Simulation summary

Crystal & Space group & Case & Theory & Remark & Result \\
\hline
Al$_4$C$_2$SSe & I-4, No. 82 & - & HSE06 & - & calculated bandgap 2.3 eV \\
Sr2AgO4 & I4/mmm & - & MACE-MPA-0 (machine-learned potential) & - & C44 42.71 GPa; VRH Poisson's ratio 0.301; polycrystalline longitudinal sound velocity 5.341 km/s; transverse elastic wave velocity in the polycrystal 2.850 km/s; θ$_D$ from elastic constants 383.2 K \\
Hf$_3$Ru$_2$Cu & P4/mmm, No. 123 & - & PET-OMat-S (machine-learned potential) & - & C44 68.91 GPa; VRH Poisson's ratio 0.303; polycrystalline longitudinal sound velocity 4.508 km/s; transverse elastic wave velocity in the polycrystal 2.396 km/s; θ$_D$ from elastic constants 309.8 K \\
Mg$_6$TiO$_8$ & Fm-3m, No. 225 & +0.75% uniaxial strain along [001] & DSH & - & calculated E$_g$ (direct) 7.753 eV \\
AuAg$_4$Sn & C2/m, No. 12 & - & MACE-MPA-0 (machine-learned potential) & - & E$_f$ 0.0 eV/atom \\
Ir$_3$Sn$_2$Pb & R32, No. 155 & - & r2SCAN+SOC & - & E$_f$ -0.1 eV/atom \\
LiTiPdIn & F-43m, No. 216 & - & PBE0 & - & calculated E$_g$ (direct) 1.984 eV \\
KAlS$_2$ & P-4m2, No. 115 & - & PBEsol & without LO-TO splitting & top zone-centre optical mode 475 cm⁻¹ \\
AgCuV2O4 & P-6m2 & - & PBEsol & - & net spin moment 0.1 μ_B/atom \\
MgRh$_5$ & P-62m, No. 189 & -1% biaxial strain in the (0001) plane & MACE-MPA-0 (machine-learned potential) & - & average volume per atom 14 Å^3/atom \\
Mn$_4$Rh$_4$Bi$_3$Sb & P-43m, No. 215 & - & SevenNet-l3i5 (machine-learned potential) & - & K$_0$ 85 GPa \\
In$_3$GaAl$_2$N$_6$ & P3m1, No. 156 & +1.2% biaxial strain in the (0001) plane & r2SCAN & without LO-TO splitting & top zone-centre optical mode 796 cm⁻¹ \\
CdZn$_3$S$_2$Se$_2$ & R3m, No. 160 & on the lattice of MgZn3S2Se2 & evGW@r2SCAN & - & calculated bandgap 2.3 eV \\
Ba$_2$TlAlO$_5$ & Imma, No. 74 & - & LAK & doubtful: it includes the strain energy of another functional's geometry & E$_f$ -2.5 eV/atom \\
SrAuZn$_2$Sn & I4mm, No. 107 & - & vdW-DF3-opt1 & doubtful: it includes the strain energy of another functional's geometry & E$_f$ -0.5 eV/atom \\
TiAs$_2$S$_6$ & R3, No. 146 & -1.5% biaxial strain in the (0001) plane & rVV10 & - & elastic strain energy 2.557 meV atom⁻¹; average of the two in-plane principal stresses (tension taken as positive) -1.149 GPa \\
Ba$_3$Ag$_2$Cd$_2$As$_4$ & P-3m1, No. 164 & - & PBEsol & - & polycrystalline shear modulus in the Voigt-Reuss-Hill approximation 30.86 GPa; aggregate Young's modulus Y (VRH) 77.34 GPa; C11 108.7 GPa; C12 35.93 GPa; C13 28.74 GPa; C33 74.81 GPa \\
potassium hydrosulfide & P2$_1$/m, No. 11 & +2.4% biaxial strain in the (001) plane & PBEsol & without LO-TO splitting & top zone-centre optical mode 2554 cm⁻¹ \\
Ba$_2$NbO$_4$ & I4/mmm, No. 139 & - & HSE06 & - & lowest Γ-point phonon frequency excluding acoustic modes (imaginary reported as negative) 85.89 cm⁻¹ \\
AgHg$_2$InSe$_2$S$_2$ & Fmm2, No. 42 & - & MACE-MPA-0+D3(BJ) (machine-learned potential) & - & transverse elastic wave velocity in the polycrystal 1.206 km/s; θ$_D$ from elastic constants 135.7 K \\
MnSn & P2$_1$3, No. 198 & on the lattice of MnGe & LDA & - & average DOS within approximately ±0.2 eV of the Fermi level 0.418 states/eV per atom; spin polarization P close to the Fermi level -47.02 %; largest atomic spin magnetic moment 2.250 μ_B \\
CaZnIn & C2/m & - & WC & - & average volume per atom 23 Å^3/atom \\
GaAl$_4$N$_5$ & I4/m, No. 87 & - & LDA & - & calculated E$_g$ (direct) 3.632 eV \\
B$_4$AsP$_3$ & Cm, No. 8 & - & r2SCAN+D3(BJ) & - & conduction-band effective mass 0.34 m₀ \\